Computed values

1. MoSi2 [I4/mmm], random substitution of silicon by molybdenum, 18% of Si sites, equivalent to 12.2 per 100 total lattice sites, no thermal vibrations, isotropic average: LDA + Kubo-Greenwood on PBEsol geometries (remark: not checked against measurements; the true value may be far higher, owing to localization; the host has few or slow carriers, so it may be off severalfold; run without spin, though such a defect may be magnetic; a cell changed shape, which a film might not allow) residual electrical resistivity 313 μΩ cm, residual resistivity per unit defect concentration 26 μΩ cm per % of sites
2. TiSi [Pnma], randomly placed interstitial O atoms, 3.1 per 100 lattice sites, atoms at rest, averaged over directions: r2SCAN + Kubo-Greenwood on PBEsol geometries (remark: not checked against measurements; may be somewhat high, as the method gives the perfect crystal a resistivity too; the host has few or slow carriers, so it may be off severalfold) residual electrical resistivity 126 μΩ cm, residual resistivity per unit defect concentration 40 μΩ cm per % of sites